{"formula": "pseudowollastonite-type YSiO2N(112) surface", "sg": "C2/c", "xc": "DFT-r2SCAN", "ionization potential [eV]": 6.05}
{"formula": "rhombohedral HgGa4As4S(11-20) surface", "sg": "R3m", "xc": "DFT-r2SCAN", "ionization potential [eV]": 5.40}